Calculated properties

1. atomic O adsorbed on diamond(111), with one H on each top C atom, coverage 1.14 per nm², reacted: OH (with H from the surface, on C): HSE06-D3//r2SCAN+rVV10 (remark: not checked against measurements; other products may be lower) reactive adsorption energy from the gas (negative if exothermic) -4.36 eV
2. removal of one iodine atom from an isolated AsH2I molecule to leave AsH2: PBE0-D3(BJ)//ωB97X-D3(BJ) (remark: not checked against measurements) bond dissociation energy at 0 K 2.11 eV
3. uncharged aqueous species [Ge(C2H5O2)(OH)3], tetrahedral, singlet, ligand bound by 1 alcohol O, protonated at alcohol O; ligand, in any protonation state: ethylene glycol: B3LYP-D4/C-PCM with no outer waters O-H bond length of the most positive H 0.971 Å, zero-point energy 305.6 kJ/mol, coordination number of Ge 4
4. uncovered monoclinic HfO2 (-111), ligand transfer O* + BF3 → O-BF2* + F*, which hands F to a top Hf atom (originally bonded to 6 O), cell area 1.31 nm²: r2SCAN+rVV10 (remark: the saddle covers only a later part of the step) zero-point correction to the activation barrier (from the adsorbed state) -0.02 eV, zero-point correction to the transition-state energy (relative to the separated reactants) 0.03 eV
5. non-crystalline Ga-Zn oxide of metal composition Ga:Zn = 1:1, Zn atom (bonded to 5 O; to 4 O without the defect; 2.49 Å from the defect) at interstitial H (charge +1; as a hydroxyl; nearest metals Ga at 2.2 Å, Zn at 2.4 Å, Zn at 2.5 Å, Zn at 2.6 Å and Ga at 2.7 Å): r2SCAN (remark: such values missed their lab check; a learned potential made the glass) quadrupole coupling C_Q of ⁶⁷Zn -22.2 MHz, field-gradient asymmetry η 0.57
6. AlNi in Pm-3m, cubic, Ru diffusion by exchange with a vacancy, Ni sublattice, paired with V_Ni, rich limits at the elemental references or the onset of spontaneous vacancy formation, other compounds not considered: r2SCAN (remark: this method missed its lab check; diffusion in real samples may be far faster) activation energy of diffusion with equilibrium vacancies (Ni-rich) 4.59 eV, activation energy of diffusion with equilibrium vacancies (Al-rich) 3.54 eV
7. the aqueous cleavage of the Si-N bond of Si(NH2)2F-NHSiH3 (a cluster model of silicon nitride) by HF, 4 further explicit waters, etchant at 1 mol/L, associative path: LC-ωPBE-D3(BJ)/SMD//B3LYP-D4 (remark: this method missed its lab check; a structure keeps a stray imaginary mode; the vibrations don't confirm a saddle) Gibbs energy of the fifth transition state relative to the separated reactants (H transfer, 25 °C) -29.7 kJ/mol
8. AlN(10-10), with one NH2 on each top Al and one H on each top N, loss peak (mostly the scissor of NH2 bonded to Al) in the infrared difference spectrum (after less before, reacting groups only, field normal to the surface, 20 cm-1 line width) of the step N-H* + Hf(NMe2)4 → N-Hf(NMe2)3* + HNMe2, 0.9 nm² cell: r2SCAN+rVV10 (remark: not checked against measurements; noisy force constants; the product may have lower forms) infrared intensity lost (per cell, as that of one line of the same height) 53 km/mol
9. Ti monomer on monolayer MoS2, before reaction with the surface: HSE06+D3(BJ)//r2SCAN+rVV10 (remark: the same calculation in r2SCAN+rVV10 missed its lab check) binding energy against the free atom (positive if bound) 2.41 eV
10. non-crystalline InGaZnO4 formed by cooling at 270 kelvin per picosecond, O atom (bonded to 2 In and 1 Ga; to 2 In and 2 Ga without the defect; 3.14 Å from the defect) at an O vacancy holding two H (charge 0; as two H on metals; the missing O was bonded to 1 In, 1 Ga and 2 Zn; nearest metals Ga at 1.9 Å, Zn at 2.1 Å, Zn at 3.1 Å, In at 3.3 Å and In at 3.4 Å): HSE06 on r2SCAN geometries (remark: such values missed their lab check; a learned potential made the glass; includes a lasting rearrangement of the glass) quadrupole coupling C_Q of ¹⁷O 4.78 MHz
11. the gas-phase reaction Zr(NH2)2(NMe2)2 → Zr(NH2)2(NMe2) + NMe2: CCSD(T)//PBE0-D3(BJ) (remark: not checked against measurements) bond dissociation enthalpy at 298 K 367.6 kJ/mol
12. alpha-Al2O3 in R-3c, rhombohedral, native O interstitial (O_i), charge +2, spin 1, about C1 symmetry, nucleus: O with 4 Al at 1.83 to 2.04 Å, 4.7 Å from the atom with the most spin: HSE06 (remark: a lower, rearranged state exists; the ground state is unsure) principal ¹⁷O hyperfine value (smallest in size) 1.17 MHz, principal ¹⁷O hyperfine value (middle in size) 1.18 MHz, principal ¹⁷O hyperfine value (largest in size) -10.6 MHz, core-polarization part of the isotropic ¹⁷O hyperfine coupling 3.12 MHz
13. the gas-phase dissociative ionization e⁻ + H3PO3 → HOPHO + OH⁺ + 2 e⁻, parent molecule: phosphonic acid: r2SCAN-D4//ωB97X-D3(BJ) (remark: not checked against measurements) thermochemical threshold energy at 0 K 17.81 eV
14. SiH3(NiPr2) adsorption complex on clean Rh(111), coverage 1.01 per nm², reacted: split into SiC6H14N (on Rh) and 3 × H (on Rh), 3 Si-H bonds opened: vdW-DF2 (remark: the same calculation in r2SCAN+rVV10 missed its lab check; other products may be lower) reactive adsorption energy from the gas (negative if exothermic) -2.63 eV
15. cleavage of chlorine from surface-bound AlBrCl2, with AlBrCl and Cl both staying adsorbed, on Al3Ta(110) terminated by aluminum: r2SCAN+rVV10//rev-vdW-DF2 (remark: this method puts whole depositions too far uphill) reaction energy (each species adsorbed separately) 0.53 eV
16. wurtzite-type GaN with magnesium substituted on 8.33% and germanium on 8.33% of the cation sites, zero stress, one Ga40Mg4Ge4N48 special quasirandom structure (SQS), single-domain: LDA (remark: the same calculation in r2SCAN+rVV10 missed its lab check) piezoelectric constant d33 3.1 pm/V, piezoelectric constant d31 -1.6 pm/V, piezoelectric constant d15 -3.6 pm/V, piezoelectric constant d33,f of a clamped film (along c) 2.27 pm/V
17. In2PtSr in Cmcm, orthorhombic, at the r2SCAN equilibrium geometry, lattice constants ordered a < c < b: r2SCAN ballistic conductance per area (across the (001) plane) 0.474 ×10¹⁵ S/m², ballistic conductance per area (across the (100) plane) 0.409 ×10¹⁵ S/m², ballistic conductance per area (across the (010) plane) 0.296 ×10¹⁵ S/m², ballistic conductance per area (across the (110) plane) 0.394 ×10¹⁵ S/m², ballistic conductance per area (across the (101) plane) 0.415 ×10¹⁵ S/m², ballistic conductance per area (across the (011) plane) 0.442 ×10¹⁵ S/m²
18. α-cristobalite SiO2(101) with 4.9 single silanols per nm², surface O atom (bonded to H and Si, and to Zr of the adsorbate; level with the adsorbate-free surface's top heavy atom) beside the adsorbed product of the step O-ZrCl3* + NH3 → O-ZrCl2(NH2)* + HCl (earlier: ZrCl4 binds at O-H and loses Cl as HCl), coverage 0.61 per nm²: PBEsol ΔSCF on r2SCAN+rVV10 geometries (remark: its lab check passed, but had no case like this; the product may have lower forms) core-level O 1s binding energy (from the vacuum level of the adsorbate-free surface, calibrated to one measured line) 539.38 eV, core-level O 1s binding-energy shift (relative to the substrate's own line) 1.44 eV
19. decomposition of adsorbed Al(CH3CH(CH2)CH3)(Me-amd) to adsorbed Al(Me-amd) and adsorbed CH3CH(CH2)CH3 on the Al/Sc-terminated (111) surface of Al3Sc, Me-amd: N,N'-dimethylacetamidinate: harmonic transition-state theory on optB88-vdW//rev-vdW-DF2 (remark: the same calculation in rev-vdW-DF2 missed its lab check on barriers) log10 of the forward rate constant in s⁻¹ (200 °C) 1.4, log10 of the forward rate constant in s⁻¹ (300 °C) 3.7, log10 of the forward rate constant in s⁻¹ (400 °C) 5.3, log10 of the backward rate constant in s⁻¹ (300 °C, per site at unit coverages) 9.0
20. M-phase (P21/c) Hf0.5Zr0.5O2 (-111) film with 6 layers of metal ions and vacuum on both sides, Hf and Zr in alternate planes, bare, doped with 1 Ge for Hf per 44 Å² cell, dopants in the outermost cation layer: one-shot HSE06 on r2SCAN+rVV10 orbitals and geometries (remark: not checked against measurements; the k-mesh can miss a band edge) ionisation energy (face near the dopants) 7.38 eV, ionisation energy (far face) 7.59 eV, electron affinity (face near the dopants) 2.28 eV, electron affinity (far face) 2.50 eV, theoretical band gap (counting any surface states) 5.1 eV
21. TaSi2 in P6222, hexagonal, Ru impurity, element-rich limits at μ_i = μ_i(pure element) or where a vacancy formation energy reaches zero, other compounds neglected: optB86b-vdW on r2SCAN geometries (remark: not checked against measurements) equilibrium activation energy of diffusion as an interstitial, from its most stable site (Ta-rich) 3.95 eV, equilibrium activation energy of diffusion as an interstitial, from its most stable site (Si-rich) 5.31 eV
22. otherwise H-covered 4H-SiC(11-20), band of the Si-H stretch of SiH bonded to three C (the higher in wavenumber of 2 such; 2 modes per cell) at the reacting site before the step SiH4(g) → SiH3* + H* (at two bonded surface atoms (bare Si and bare C)), 1.1 nm² cell: PBEsol harmonic wavenumber (intensity-weighted mean) 2127 cm-1
23. otherwise clean GaN(11-20), reaction OH* → O* + H* (decomposition of an adsorbed fragment; the group's H moves to a surface N atom that is three or more bonds from its site, and its O atom bonds to a surface Ga atom that is two bonds from its site) at two bonded surface atoms (Ga-OH and N-H), simulation cell of area 1.14 nm²: r2SCAN+rVV10 (remark: this method missed its lab check on barriers) activation barrier (from the start of the path) 1.40 eV, reverse barrier 0.12 eV
24. an isolated pair of neutral Fe and Lu atoms, lowest electronic state found, relative to the separate atoms: scalar-relativistic Hartree-Fock (remark: not checked against measurements) interaction energy (1.3 Å apart) 33.13 eV, interaction energy (1.4 Å apart) 22.43 eV, interaction energy (1.5 Å apart) 15.65 eV, interaction energy (1.6 Å apart) 11.33 eV, interaction energy (1.8 Å apart) 6.357 eV, interaction energy (2 Å apart) 3.356 eV